First-principles data

Compound, Space group, Case, Method, Remark, Integrated p spin density inside the atomic PAW sphere [electrons]
theta-Al2O3, "C2/m, no. 12", "hydrogen–hafnium defect pair (H_{i}–Hf_{Al}), charge +1, spin 1/2, on the Al site with 6 O at a mean 1.93 Å, about Cs symmetry, nucleus: O with 2 Al at 1.77 to 1.82 Å and 1 Hf at 2.02 Å, 2.4 Å from the atom with the most spin, mean of 2 alike", HSE06, this charge is never the stable one, 0.041